Relaxed structures from a DFT study of these cases:
- bis(cyclopentadienyl)nickel adsorbed on a full inhibitor layer of (dimethylamino)trimethylsilane (bound by SiMe3(NMe2) + H* → SiC3H9* + C2H7N; 0.7 per nm²) on methylated amorphous SiO2 (a model of SiOCH), with 2.8 Si-CH3 and 1.4 OH per nm²
- the reaction O-H* + NiCp2 → O-Ni(C5H5)* + CpH (NiCp2 = bis(cyclopentadienyl)nickel) at a full inhibitor layer of (dimethylamino)trimethylsilane (bound by SiMe3(NMe2) + H* → SiC3H9* + C2H7N; 0.7 per nm²) on methylated amorphous SiO2 (a model of SiOCH), with 2.8 Si-CH3 and 1.4 OH per nm²
- the reaction O-[C3H9Si]* + NiCp2 → O-Ni(C5H5)* + [C3H9Si]C5H5 (NiCp2 = bis(cyclopentadienyl)nickel) at a full inhibitor layer of (dimethylamino)trimethylsilane (bound by SiMe3(NMe2) + H* → SiC3H9* + C2H7N; 0.7 per nm²) on methylated amorphous SiO2 (a model of SiOCH), with 2.8 Si-CH3 and 1.4 OH per nm²

They can include metastable forms and reference structures, such as a clean host or a free molecule. Learned potentials proposed many of the starting structures, and made any amorphous part.

A slab (C17H38NiO56Si30, net moment 2 μB), relaxed in r2SCAN+rVV10 with the first 34 atoms held:
142
Lattice="12.0481 0 0 -0.1842 12.0409 0 0 0 27.5" pbc="T T F"
H 6.495 8.504 6
H 1.397 2.37 6.221
H 5.891 4.253 6.189
H 11.44 11.547 6.235
O 0.269 11.591 6.618
O 0.771 2.226 6.933
O 8.161 3.645 7.092
H 10.633 4.226 7.212
Si 6.606 3.958 7.436
Si 6.571 8.685 7.449
Si 0.771 0.764 7.654
O 7.192 10.182 7.743
H 2.94 4.14 7.884
Si 9.444 3.98 8.027
O 5.941 2.668 8.148
O 7.549 7.546 8.092
O 5.076 8.57 8.086
O 2.237 0.405 8.21
O 6.488 5.182 8.481
O 9.145 0.083 8.704
O 11.695 0.874 8.784
O 9.067 5.368 8.81
O 3.884 10.753 8.875
O 9.703 2.679 8.951
Si 7.654 6.183 8.968
Si 7.948 10.878 9
Si 3.326 0.06 9.347
Si 10.2 1.178 9.301
Si 4.285 9.267 9.312
O 8.806 9.659 9.647
O 2.968 8.441 9.835
O 6.863 11.426 10.101
O 5.329 9.28 10.562
O 2.308 11.819 10.685
Si 3.018 4.298 9.33
O 3.018 5.892 9.467
O 4.473 1.163 9.662
Si 5.367 2.513 9.669
O 4.385 3.745 9.991
O 1.805 3.598 10.149
O 7.304 6.462 10.516
Si 2.851 7.023 10.577
O 6.534 2.624 10.811
O 10.326 1.087 10.902
Si 9.198 9.479 11.214
O 1.406 6.795 11.28
O 11.726 3.266 11.533
O 10.677 10.025 11.485
O 4.131 7.034 11.587
Si 1.297 3.316 11.663
O 9.018 7.966 11.719
Si 7.092 11.469 11.715
Si 10.465 2.34 11.918
O 9.038 3.16 11.857
Si 4.971 8.4 11.92
Si 7.579 2.413 12.036
Si 7.676 7.085 11.954
Si 1.999 0.295 12.13
O 7.937 0.847 12.062
O 8.171 10.348 12.098
O 1.962 1.929 12.213
O 0.309 11.833 12.33
O 6.409 7.959 12.518
O 1.686 4.576 12.64
Si 1.156 6.123 12.741
O 5.862 11.274 12.746
Si 11.424 10.612 12.789
O 3.981 9.247 12.875
O 8.011 5.955 13.031
O 11.698 6.131 13.344
O 0.262 9.365 13.31
O 2.724 11.612 13.261
O 10.755 1.831 13.407
O 7.078 2.761 13.538
H 9.24 3.883 13.732
O 1.927 7.177 13.729
O 10.391 11.251 13.881
Si 3.35 10.281 13.955
Si 1.129 8.477 14.35
Si 5.959 11.257 14.411
Si 10.324 0.716 14.496
O 9.192 4.268 14.617
Si 8.508 5.756 14.574
H 7.04 9.114 14.704
O 8.774 1.01 14.84
H 8.263 10.379 14.751
O 6.224 0.736 14.935
Si 7.381 1.871 14.911
Si 11.303 6.464 14.928
O 2.266 9.493 14.888
O 9.718 6.797 14.955
O 4.519 10.73 14.951
C 7.252 10.125 15.058
H 6.236 5.464 15.437
O 0.068 7.834 15.39
H 11.565 4.119 15.61
C 7.121 6.031 15.728
H 3.225 6.756 15.738
H 6.847 7.088 15.714
O 11.244 0.916 15.784
C 11.841 5.087 16.028
H 0.877 5.122 16.168
H 7.203 10.117 16.151
C 7.246 2.778 16.499
H 6.357 3.409 16.536
C 3.813 6.794 16.643
H 4.636 8.869 16.608
H 8.121 3.386 16.713
H 10.958 9.992 16.707
H 1.656 11.663 16.666
H 7.368 5.779 16.76
H 11.378 5.17 17.014
C 4.572 7.907 17.096
H 1.81 1.285 17.25
Si 11.594 0.332 17.293
H 7.142 2.021 17.281
C 1.401 0.286 17.416
H 9.53 10.782 17.375
H 3.508 4.767 17.53
C 10.616 10.697 17.47
C 3.971 5.741 17.584
H 1.247 9.543 17.717
H 0.229 7.094 18.054
C 5.204 7.538 18.316
H 9.793 1.575 18.446
H 11.27 2.537 18.359
H 10.832 10.252 18.445
H 1.547 11.986 18.4
C 10.882 1.53 18.528
C 4.831 6.2 18.618
Ni 3.058 7.471 18.567
C 1.431 8.896 18.559
C 0.9 7.592 18.735
H 5.843 8.168 18.916
H 5.135 5.637 19.488
H 11.127 1.242 19.553
C 2.281 9.178 19.663
H 2.851 10.082 19.811
C 1.423 7.063 19.946
H 1.214 6.086 20.355
C 2.276 8.044 20.52
H 2.833 7.941 21.439

A slab (C17H38NiO56Si30, net moment 2 μB), relaxed in r2SCAN+rVV10 with the first 34 atoms held:
142
Lattice="12.0481 0 0 -0.1842 12.0409 0 0 0 27.5" pbc="T T F"
H 6.495 8.504 6
H 1.397 2.37 6.221
H 5.891 4.253 6.189
H 11.44 11.547 6.235
O 0.269 11.591 6.618
O 0.771 2.226 6.933
O 8.161 3.645 7.092
H 10.633 4.226 7.212
Si 6.606 3.958 7.436
Si 6.571 8.685 7.449
Si 0.771 0.764 7.654
O 7.192 10.182 7.743
H 2.94 4.14 7.884
Si 9.444 3.98 8.027
O 5.941 2.668 8.148
O 7.549 7.546 8.092
O 5.076 8.57 8.086
O 2.237 0.405 8.21
O 6.488 5.182 8.481
O 9.145 0.083 8.704
O 11.695 0.874 8.784
O 9.067 5.368 8.81
O 3.884 10.753 8.875
O 9.703 2.679 8.951
Si 7.654 6.183 8.968
Si 7.948 10.878 9
Si 3.326 0.06 9.347
Si 10.2 1.178 9.301
Si 4.285 9.267 9.312
O 8.806 9.659 9.647
O 2.968 8.441 9.835
O 6.863 11.426 10.101
O 5.329 9.28 10.562
O 2.308 11.819 10.685
Si 3.02 4.298 9.331
O 3.023 5.894 9.463
O 4.473 1.163 9.663
Si 5.37 2.513 9.671
O 4.386 3.743 9.991
O 1.805 3.606 10.155
O 7.3 6.468 10.512
Si 2.854 7.022 10.576
O 6.54 2.626 10.809
O 10.327 1.086 10.904
Si 9.198 9.48 11.214
O 1.409 6.783 11.279
O 11.731 3.256 11.544
O 10.674 10.033 11.481
O 4.135 7.033 11.584
Si 1.301 3.316 11.669
O 9.019 7.965 11.717
Si 7.09 11.468 11.716
Si 10.471 2.327 11.933
O 9.046 3.152 11.874
Si 7.674 7.088 11.949
Si 4.973 8.4 11.918
Si 7.582 2.412 12.039
Si 2.002 0.297 12.128
O 7.936 0.846 12.059
O 8.168 10.346 12.098
O 1.974 1.93 12.215
O 0.31 11.844 12.33
O 6.411 7.965 12.517
O 1.684 4.574 12.65
Si 1.155 6.121 12.743
Si 11.428 10.617 12.783
O 5.861 11.276 12.75
O 3.983 9.249 12.871
O 7.997 5.948 13.017
O 11.695 6.132 13.342
O 0.282 9.372 13.278
O 2.729 11.612 13.257
O 10.77 1.816 13.423
O 7.073 2.758 13.539
H 9.234 3.895 13.737
O 1.924 7.179 13.728
O 10.402 11.243 13.886
Si 3.356 10.28 13.953
Si 1.13 8.486 14.336
Si 5.96 11.256 14.417
Si 10.321 0.701 14.513
O 9.188 4.289 14.618
Si 8.495 5.772 14.562
H 7.039 9.114 14.697
O 8.769 1.006 14.824
H 8.264 10.376 14.75
O 6.221 0.735 14.942
Si 7.379 1.869 14.912
Si 11.282 6.497 14.913
O 9.697 6.831 14.916
O 2.268 9.494 14.88
O 4.52 10.728 14.955
C 7.253 10.121 15.058
H 2.202 1.146 15.185
H 6.226 5.482 15.444
O 0.05 7.865 15.367
H 1.565 2.751 15.551
H 11.492 4.178 15.681
C 7.112 6.054 15.721
H 6.835 7.11 15.706
O 11.173 0.859 15.847
H 3.07 6.539 15.752
C 1.831 1.786 15.989
C 11.787 5.154 16.065
H 7.206 10.108 16.15
H 0.819 5.172 16.232
C 7.251 2.787 16.494
H 6.355 3.409 16.532
C 3.701 6.524 16.627
H 2.665 1.948 16.677
H 8.12 3.407 16.694
H 1.017 10.701 16.692
H 7.369 5.806 16.751
Si 0.398 1.003 16.884
H 4.254 8.671 16.871
H 11.305 5.298 17.035
H 3.703 4.367 17.205
C 4.337 7.65 17.214
H 7.166 2.037 17.285
C 4.045 5.375 17.39
C 0.677 11.352 17.5
H 11.498 3.026 17.942
H 0.307 7.525 17.911
H -0.163 10.864 18
H 1.496 11.431 18.219
C 11.868 2.063 18.3
C 5.076 7.196 18.34
C 4.896 5.79 18.449
Ni 2.983 6.769 18.668
H 11.059 1.577 18.848
C 0.892 7.294 18.788
H 0.633 2.256 19.005
H 0.652 5.083 19.021
H 5.661 7.814 19.006
H 5.317 5.153 19.213
H 1.726 9.285 19.341
C 1.08 6.01 19.37
C 1.648 8.23 19.544
C 1.951 6.156 20.482
C 2.302 7.527 20.589
H 2.303 5.363 21.124
H 2.968 7.953 21.323

A slab (C17H38NiO56Si30, net moment 2 μB), relaxed in r2SCAN+rVV10 with the first 34 atoms held:
142
Lattice="12.0481 0 0 -0.1842 12.0409 0 0 0 27.5" pbc="T T F"
H 6.495 8.504 6
H 1.397 2.37 6.221
H 5.891 4.253 6.189
H 11.44 11.547 6.235
O 0.269 11.591 6.618
O 0.771 2.226 6.933
O 8.161 3.645 7.092
H 10.633 4.226 7.212
Si 6.606 3.958 7.436
Si 6.571 8.685 7.449
Si 0.771 0.764 7.654
O 7.192 10.182 7.743
H 2.94 4.14 7.884
Si 9.444 3.98 8.027
O 5.941 2.668 8.148
O 7.549 7.546 8.092
O 5.076 8.57 8.086
O 2.237 0.405 8.21
O 6.488 5.182 8.481
O 9.145 0.083 8.704
O 11.695 0.874 8.784
O 9.067 5.368 8.81
O 3.884 10.753 8.875
O 9.703 2.679 8.951
Si 7.654 6.183 8.968
Si 7.948 10.878 9
Si 3.326 0.06 9.347
Si 10.2 1.178 9.301
Si 4.285 9.267 9.312
O 8.806 9.659 9.647
O 2.968 8.441 9.835
O 6.863 11.426 10.101
O 5.329 9.28 10.562
O 2.308 11.819 10.685
Si 3.02 4.298 9.331
O 3.022 5.894 9.463
O 4.474 1.163 9.663
Si 5.37 2.513 9.672
O 4.386 3.743 9.992
O 1.804 3.605 10.154
O 7.298 6.469 10.512
Si 2.854 7.022 10.576
O 6.54 2.625 10.811
O 10.327 1.085 10.904
Si 9.199 9.479 11.213
O 1.409 6.786 11.278
O 11.731 3.254 11.547
O 10.676 10.03 11.477
O 4.136 7.033 11.584
Si 1.302 3.316 11.669
O 9.019 7.963 11.719
Si 7.09 11.466 11.717
Si 10.471 2.326 11.936
O 9.046 3.151 11.875
Si 7.671 7.089 11.95
Si 4.971 8.401 11.919
Si 7.582 2.41 12.04
Si 2.003 0.297 12.129
O 7.936 0.844 12.061
O 8.17 10.346 12.097
O 1.976 1.931 12.215
O 0.308 11.846 12.328
O 6.41 7.968 12.518
O 1.684 4.575 12.65
Si 1.154 6.122 12.741
Si 11.43 10.615 12.778
O 5.861 11.272 12.75
O 3.978 9.249 12.868
O 7.986 5.946 13.019
O 11.692 6.133 13.335
O 0.29 9.372 13.27
O 2.728 11.612 13.26
O 10.769 1.813 13.425
O 7.075 2.755 13.541
H 9.229 3.896 13.733
O 1.923 7.175 13.731
O 10.401 11.237 13.881
Si 3.355 10.279 13.954
Si 1.129 8.486 14.333
Si 5.962 11.253 14.418
Si 10.325 0.694 14.514
O 9.187 4.29 14.615
Si 8.49 5.772 14.562
H 7.028 9.11 14.73
H 8.266 10.363 14.727
O 8.773 1 14.831
O 6.221 0.734 14.943
Si 7.383 1.865 14.915
Si 11.276 6.499 14.905
O 9.691 6.835 14.909
O 2.269 9.491 14.881
O 4.521 10.723 14.954
C 7.259 10.124 15.061
H 2.229 1.167 15.231
O 0.043 7.868 15.36
H 6.227 5.477 15.469
H 1.558 2.767 15.565
H 11.492 4.177 15.657
C 7.116 6.05 15.734
H 3.05 6.482 15.739
H 6.838 7.106 15.724
O 11.187 0.845 15.841
C 1.831 1.811 16.02
C 11.775 5.152 16.054
H 0.805 5.177 16.238
H 7.234 10.14 16.154
C 7.258 2.782 16.498
H 6.367 3.411 16.537
C 3.674 6.48 16.62
H 2.649 1.994 16.722
H 8.133 3.394 16.7
H 1.098 10.736 16.741
H 7.389 5.801 16.76
H 4.216 8.635 16.843
Si 0.395 1.013 16.898
H 11.276 5.285 17.017
H 3.678 4.331 17.228
C 4.302 7.617 17.197
H 7.166 2.03 17.286
C 4.017 5.342 17.401
C 0.692 11.373 17.531
H 11.471 3.037 17.94
H 0.299 7.517 17.866
H -0.158 10.856 17.983
C 11.827 2.07 18.302
C 5.037 7.181 18.335
H 1.467 11.476 18.296
C 4.861 5.775 18.461
Ni 2.953 6.752 18.651
C 0.874 7.286 18.749
H 10.998 1.581 18.819
H 0.567 2.254 19.037
H 0.632 5.072 18.982
H 5.611 7.81 18.999
H 5.278 5.151 19.238
C 1.055 6.001 19.334
H 1.716 9.276 19.3
C 1.63 8.221 19.509
C 1.921 6.145 20.453
C 2.276 7.517 20.561
H 2.267 5.347 21.094
H 2.943 7.944 21.295

A slab (C17H38NiO56Si30), relaxed in r2SCAN+rVV10 with the first 34 atoms held:
142
Lattice="12.0481 0 0 -0.1842 12.0409 0 0 0 27.5" pbc="T T F"
H 6.495 8.504 6
H 1.397 2.37 6.221
H 5.891 4.253 6.189
H 11.44 11.547 6.235
O 0.269 11.591 6.618
O 0.771 2.226 6.933
O 8.161 3.645 7.092
H 10.633 4.226 7.212
Si 6.606 3.958 7.436
Si 6.571 8.685 7.449
Si 0.771 0.764 7.654
O 7.192 10.182 7.743
H 2.94 4.14 7.884
Si 9.444 3.98 8.027
O 5.941 2.668 8.148
O 7.549 7.546 8.092
O 5.076 8.57 8.086
O 2.237 0.405 8.21
O 6.488 5.182 8.481
O 9.145 0.083 8.704
O 11.695 0.874 8.784
O 9.067 5.368 8.81
O 3.884 10.753 8.875
O 9.703 2.679 8.951
Si 7.654 6.183 8.968
Si 7.948 10.878 9
Si 3.326 0.06 9.347
Si 10.2 1.178 9.301
Si 4.285 9.267 9.312
O 8.806 9.659 9.647
O 2.968 8.441 9.835
O 6.863 11.426 10.101
O 5.329 9.28 10.562
O 2.308 11.819 10.685
Si 3.022 4.284 9.321
O 3.054 5.881 9.442
O 4.475 1.159 9.664
Si 5.365 2.513 9.661
O 4.38 3.736 9.996
O 1.808 3.554 10.114
O 7.325 6.376 10.548
Si 2.867 7.01 10.547
O 6.547 2.655 10.764
O 10.357 1.102 10.904
O 1.404 6.751 11.2
Si 9.184 9.472 11.21
O 10.664 9.996 11.524
Si 1.33 3.282 11.641
O 11.761 3.269 11.561
O 4.128 7.036 11.582
O 9.011 7.943 11.631
O 9.062 3.199 11.743
Si 7.098 11.499 11.73
Si 10.463 2.376 11.91
Si 4.995 8.388 11.913
O 7.937 0.892 12.007
Si 7.619 2.472 11.962
Si 7.711 7.034 11.977
Si 1.969 0.258 12.123
O 8.162 10.354 12.098
O 1.959 1.889 12.218
O 0.285 11.79 12.341
O 6.426 7.928 12.497
O 1.806 4.545 12.574
Si 1.201 6.065 12.655
Si 11.39 10.589 12.834
O 5.912 11.331 12.836
O 4.055 9.234 12.926
O 8.113 6.062 13.191
O 2.671 11.533 13.237
O 11.751 5.974 13.257
O 10.7 1.861 13.416
O 7.105 2.865 13.447
O 0.175 9.334 13.43
O 1.932 7.154 13.63
O 10.371 11.271 13.909
H 10.037 8.337 13.955
Si 3.317 10.237 13.968
H 8.421 9.004 14.07
H 4.697 7.312 14.449
Si 1.093 8.364 14.355
Si 10.218 0.733 14.468
Si 5.849 11.44 14.499
C 9.127 8.34 14.554
O 8.636 0.958 14.69
H 5.069 4.674 14.735
Si 8.56 6.588 14.719
Si 7.352 1.973 14.807
O 6.072 0.97 14.919
Si 11.528 6.05 14.902
O 2.248 9.391 14.876
O 4.409 10.843 14.971
O 9.962 5.815 15.165
H 8.074 10.636 15.341
C 4.502 6.76 15.352
O 0.084 7.554 15.353
H 1.893 0.31 15.457
H 0.1 3.755 15.471
C 4.688 5.33 15.506
H 9.378 8.75 15.533
H 6.803 9.405 15.488
C 7.021 10.473 15.53
H 1.511 4.825 15.6
C 0.437 4.746 15.785
O 7.472 6.245 15.793
O 10.974 0.973 15.859
H 8.517 3.604 16.14
H 1.874 1.827 16.348
C 7.595 3.032 16.276
H 11.562 10.086 16.285
C 1.703 0.751 16.437
H 6.799 3.756 16.44
H 6.797 10.809 16.549
C 4.067 7.282 16.568
C 4.351 4.975 16.816
Ni 5.972 6.388 16.833
H 3.858 8.319 16.782
H 0.278 4.832 16.863
Si 12.015 0.405 17.006
H 2.45 0.346 17.124
H 7.706 2.405 17.164
H 4.395 3.988 17.249
C 11.518 10.623 17.235
C 4.063 6.195 17.511
H 8.696 5.134 17.739
H 10.524 10.45 17.657
H 8.123 9.195 17.884
H 0.202 10.167 17.907
H 10.024 7.403 17.957
C 8 8.148 18.123
C 8.977 7.226 18.17
H 11.751 2.413 18.419
C 6.715 7.514 18.386
C 8.415 5.877 18.49
C 11.63 1.338 18.571
C 6.928 6.128 18.575
H 3.805 6.276 18.558
H 5.85 8.066 18.734
H 10.6 1.159 18.888
H 6.294 5.496 19.184
H 0.241 1.037 19.389
H 8.782 5.506 19.458

A slab (C12H32NiO56Si30, net moment 2 μB), relaxed in r2SCAN+rVV10 with the first 34 atoms held:
131
Lattice="12.0481 0 0 -0.1842 12.0409 0 0 0 27.5" pbc="T T F"
H 6.495 8.504 6
H 1.397 2.37 6.221
H 5.891 4.253 6.189
H 11.44 11.547 6.235
O 0.269 11.591 6.618
O 0.771 2.226 6.933
O 8.161 3.645 7.092
H 10.633 4.226 7.212
Si 6.606 3.958 7.436
Si 6.571 8.685 7.449
Si 0.771 0.764 7.654
O 7.192 10.182 7.743
H 2.94 4.14 7.884
Si 9.444 3.98 8.027
O 5.941 2.668 8.148
O 7.549 7.546 8.092
O 5.076 8.57 8.086
O 2.237 0.405 8.21
O 6.488 5.182 8.481
O 9.145 0.083 8.704
O 11.695 0.874 8.784
O 9.067 5.368 8.81
O 3.884 10.753 8.875
O 9.703 2.679 8.951
Si 7.654 6.183 8.968
Si 7.948 10.878 9
Si 3.326 0.06 9.347
Si 10.2 1.178 9.301
Si 4.285 9.267 9.312
O 8.806 9.659 9.647
O 2.968 8.441 9.835
O 6.863 11.426 10.101
O 5.329 9.28 10.562
O 2.308 11.819 10.685
Si 3.03 4.284 9.317
O 3.077 5.882 9.431
O 4.477 1.158 9.664
Si 5.369 2.511 9.664
O 4.383 3.733 9.999
O 1.81 3.557 10.104
O 7.326 6.379 10.546
Si 2.863 7.007 10.534
O 6.543 2.656 10.779
O 10.352 1.102 10.904
O 1.385 6.735 11.151
Si 9.178 9.481 11.213
O 11.76 3.269 11.541
O 10.654 10.014 11.523
Si 1.328 3.286 11.629
O 4.114 7.038 11.583
O 9.011 7.951 11.641
O 9.062 3.203 11.737
Si 7.091 11.505 11.732
Si 10.463 2.38 11.904
Si 4.99 8.387 11.921
O 7.934 0.896 12.015
Si 7.622 2.476 11.974
Si 7.71 7.039 11.969
Si 1.965 0.265 12.119
O 8.149 10.354 12.102
O 1.964 1.898 12.212
O 0.277 11.811 12.329
O 6.422 7.915 12.498
O 1.795 4.559 12.553
Si 1.173 6.074 12.615
Si 11.38 10.614 12.829
O 5.9 11.345 12.831
O 4.061 9.236 12.936
O 11.731 5.97 13.233
O 8.129 6.053 13.171
O 2.657 11.529 13.231
O 10.707 1.877 13.412
O 0.155 9.359 13.435
O 7.133 2.879 13.468
O 1.898 7.191 13.56
H 4.148 5.69 13.685
O 10.369 11.291 13.909
H 10.046 8.362 14.022
Si 3.314 10.242 13.969
H 8.407 8.979 14.096
Si 1.077 8.377 14.335
Si 10.236 0.753 14.475
Si 5.841 11.454 14.497
C 9.116 8.326 14.589
O 8.654 0.967 14.696
C 4.104 5.508 14.747
Si 8.598 6.562 14.684
Si 7.373 1.978 14.826
O 6.081 0.986 14.915
H 4.55 3.325 14.895
Si 11.544 6.034 14.885
O 2.246 9.384 14.867
O 4.396 10.871 14.967
O 9.975 5.793 15.157
H 1.958 0.551 15.321
O 0.088 7.54 15.329
H 8.069 10.641 15.294
H 0.078 3.738 15.441
C 4.326 4.26 15.388
H 1.52 4.77 15.52
H 6.795 9.415 15.453
C 7.02 10.48 15.507
H 3.703 7.538 15.596
H 9.323 8.718 15.586
C 0.452 4.72 15.742
O 7.458 6.222 15.748
C 3.874 6.486 15.756
O 11.003 1 15.855
Ni 5.793 5.687 15.989
H 1.879 2.056 16.236
H 8.4 3.719 16.21
H 11.747 10.202 16.196
C 1.773 0.97 16.313
C 7.622 2.966 16.348
H 6.826 10.799 16.537
H 6.721 3.475 16.69
C 4.24 4.465 16.793
H 0.331 4.813 16.824
Si 0.09 0.505 16.952
H 2.566 0.601 16.968
C 3.96 5.841 17.021
H 7.946 2.281 17.136
C 11.773 10.705 17.165
H 4.379 3.712 17.553
H 0.548 10.274 17.739
H 10.84 10.459 17.679
H 3.859 6.318 17.984
H 11.819 2.486 18.391
C 11.767 1.405 18.537
H 10.765 1.165 18.902
H 0.432 1.139 19.321

A slab (C7H28O56Si30), relaxed in r2SCAN+rVV10 with the first 34 atoms held:
121
Lattice="12.0481 0 0 -0.1842 12.0409 0 0 0 27.5" pbc="T T F"
H 6.495 8.504 6
H 1.397 2.37 6.221
H 5.891 4.253 6.189
H 11.44 11.547 6.235
O 0.269 11.591 6.618
O 0.771 2.226 6.933
O 8.161 3.645 7.092
H 10.633 4.226 7.212
Si 6.606 3.958 7.436
Si 6.571 8.685 7.449
Si 0.771 0.764 7.654
O 7.192 10.182 7.743
H 2.94 4.14 7.884
Si 9.444 3.98 8.027
O 5.941 2.668 8.148
O 7.549 7.546 8.092
O 5.076 8.57 8.086
O 2.237 0.405 8.21
O 6.488 5.182 8.481
O 9.145 0.083 8.704
O 11.695 0.874 8.784
O 9.067 5.368 8.81
O 3.884 10.753 8.875
O 9.703 2.679 8.951
Si 7.654 6.183 8.968
Si 7.948 10.878 9
Si 3.326 0.06 9.347
Si 10.2 1.178 9.301
Si 4.285 9.267 9.312
O 8.806 9.659 9.647
O 2.968 8.441 9.835
O 6.863 11.426 10.101
O 5.329 9.28 10.562
O 2.308 11.819 10.685
Si 3.016 4.298 9.331
O 3.014 5.894 9.467
O 4.473 1.164 9.663
Si 5.368 2.515 9.67
O 4.384 3.745 9.99
O 1.803 3.603 10.155
O 7.304 6.466 10.514
Si 2.85 7.023 10.579
O 6.539 2.631 10.809
O 10.325 1.086 10.904
Si 9.201 9.484 11.213
O 1.409 6.788 11.29
O 11.729 3.256 11.546
O 10.678 10.035 11.479
O 4.136 7.031 11.582
Si 1.3 3.315 11.67
O 9.02 7.969 11.719
Si 7.091 11.468 11.715
Si 10.471 2.326 11.936
O 9.045 3.151 11.881
Si 7.675 7.093 11.949
Si 4.97 8.4 11.916
Si 7.579 2.413 12.038
Si 2.006 0.296 12.13
O 7.932 0.848 12.057
O 8.173 10.35 12.098
O 1.972 1.93 12.216
O 0.316 11.838 12.336
O 6.41 7.965 12.517
O 1.682 4.573 12.653
O 5.862 11.272 12.747
Si 1.155 6.121 12.754
Si 11.434 10.609 12.784
O 3.979 9.247 12.867
O 7.999 5.96 13.028
O 0.281 9.358 13.274
O 2.738 11.615 13.257
O 10.774 1.81 13.424
O 11.694 6.132 13.356
O 7.069 2.758 13.539
H 9.213 3.89 13.737
O 1.928 7.169 13.744
O 10.41 11.237 13.89
Si 3.357 10.279 13.953
Si 1.133 8.481 14.339
Si 5.961 11.25 14.413
Si 10.323 0.695 14.512
O 9.179 4.286 14.619
Si 8.498 5.773 14.568
H 7.074 9.122 14.666
O 8.766 0.997 14.808
H 8.274 10.402 14.76
O 6.217 0.73 14.938
Si 7.379 1.859 14.905
Si 11.29 6.498 14.93
O 9.699 6.82 14.948
O 2.265 9.498 14.876
C 7.265 10.125 15.05
O 4.526 10.717 14.951
H 2.213 1.059 15.245
H 6.236 5.432 15.433
O 0.053 7.868 15.375
H 1.542 2.665 15.537
C 7.093 6.043 15.719
H 6.788 7.091 15.671
H 11.414 4.191 15.761
O 11.152 0.863 15.857
C 1.82 1.724 16.018
H 0.857 5.097 16.104
C 11.814 5.155 16.072
H 7.203 10.093 16.14
C 7.264 2.761 16.498
H 6.345 3.342 16.566
H 2.642 1.931 16.709
H 8.115 3.411 16.679
H 0.939 10.649 16.676
H 7.354 5.82 16.754
Si 0.376 0.959 16.907
H 11.468 5.366 17.086
H 7.231 2 17.281
C 0.594 11.284 17.493
H 11.77 10.807 17.947
H 11.578 3.012 18.008
H 1.39 11.307 18.242
C 11.865 2.012 18.336
H 11.003 1.561 18.834
H 0.612 2.118 19.077

A slab (C7H28O56Si30), relaxed in r2SCAN+rVV10 with the first 34 atoms held:
121
Lattice="12.0481 0 0 -0.1842 12.0409 0 0 0 27.5" pbc="T T F"
H 6.495 8.504 6
H 1.397 2.37 6.221
H 5.891 4.253 6.189
H 11.44 11.547 6.235
O 0.269 11.591 6.618
O 0.771 2.226 6.933
O 8.161 3.645 7.092
H 10.633 4.226 7.212
Si 6.606 3.958 7.436
Si 6.571 8.685 7.449
Si 0.771 0.764 7.654
O 7.192 10.182 7.743
H 2.94 4.14 7.884
Si 9.444 3.98 8.027
O 5.941 2.668 8.148
O 7.549 7.546 8.092
O 5.076 8.57 8.086
O 2.237 0.405 8.21
O 6.488 5.182 8.481
O 9.145 0.083 8.704
O 11.695 0.874 8.784
O 9.067 5.368 8.81
O 3.884 10.753 8.875
O 9.703 2.679 8.951
Si 7.654 6.183 8.968
Si 7.948 10.878 9
Si 3.326 0.06 9.347
Si 10.2 1.178 9.301
Si 4.285 9.267 9.312
O 8.806 9.659 9.647
O 2.968 8.441 9.835
O 6.863 11.426 10.101
O 5.329 9.28 10.562
O 2.308 11.819 10.685
Si 3.015 4.298 9.331
O 3.012 5.893 9.464
O 4.472 1.164 9.663
Si 5.367 2.515 9.669
O 4.383 3.746 9.99
O 1.803 3.599 10.154
O 7.307 6.464 10.516
Si 2.852 7.022 10.577
O 6.539 2.634 10.804
O 10.325 1.086 10.904
Si 9.202 9.485 11.214
O 1.41 6.79 11.288
O 11.73 3.254 11.547
O 10.678 10.035 11.486
O 4.138 7.029 11.579
Si 1.3 3.312 11.669
O 9.021 7.97 11.719
Si 7.09 11.469 11.715
Si 10.469 2.327 11.934
O 9.044 3.154 11.876
Si 4.972 8.398 11.917
Si 7.578 2.416 12.033
Si 7.678 7.092 11.951
Si 2.008 0.293 12.132
O 7.93 0.851 12.054
O 8.174 10.353 12.097
O 1.973 1.928 12.218
O 0.317 11.835 12.339
O 6.411 7.964 12.516
O 1.685 4.572 12.648
Si 1.157 6.119 12.749
O 5.861 11.271 12.746
Si 11.432 10.61 12.793
O 3.98 9.24 12.87
O 8.005 5.962 13.032
O 0.272 9.357 13.292
O 2.74 11.606 13.254
O 10.765 1.812 13.423
O 11.695 6.13 13.35
O 7.062 2.764 13.532
H 9.211 3.886 13.737
O 1.931 7.168 13.738
O 10.41 11.243 13.897
Si 3.356 10.272 13.956
Si 1.134 8.474 14.344
Si 5.957 11.257 14.413
Si 10.308 0.702 14.512
O 9.172 4.277 14.621
Si 8.501 5.768 14.573
H 7.047 9.126 14.724
H 8.271 10.389 14.717
O 8.748 0.996 14.797
O 6.2 0.741 14.929
Si 7.367 1.865 14.898
Si 11.3 6.479 14.93
O 2.263 9.496 14.88
O 9.71 6.804 14.958
O 4.526 10.714 14.951
C 7.268 10.142 15.055
H 6.226 5.467 15.421
O 0.061 7.849 15.382
H 2.274 0.57 15.538
H 1.738 2.245 15.667
H 11.453 4.155 15.721
C 7.098 6.049 15.723
H 6.82 7.105 15.697
O 11.126 0.896 15.86
C 11.84 5.12 16.048
H 0.883 5.078 16.074
H 7.246 10.16 16.147
C 1.873 1.316 16.226
C 7.254 2.769 16.49
H 6.356 3.385 16.54
H 8.125 3.387 16.688
H 0.332 10.355 16.692
H 7.349 5.798 16.754
Si 0.272 0.76 16.991
H 2.634 1.495 16.989
H 11.495 5.306 17.068
H 7.174 2.011 17.273
C 0.171 11.026 17.538
H 11.295 10.72 18.033
H 11.753 2.907 18.07
H 0.998 10.868 18.236
C 11.838 1.87 18.404
H 10.874 1.575 18.825
H 0.529 1.836 19.207
